Computed values

Within DFT (r2SCAN), Ba6RhAu2S (R3) is found to have an electrons per atom (filled shells, Ba 5p) of 6.0, a band centre from the Fermi level (filled shells, Ba 5p) of -14.17 eV, an electrons per atom (filled shells, Rh 4d) of 9.1, a band centre from the Fermi level (filled shells, Rh 4d) of -1.59 eV, an electrons per atom (filled shells, Au 5d) of 9.9 and a band centre from the Fermi level (filled shells, Au 5d) of -4.66 eV.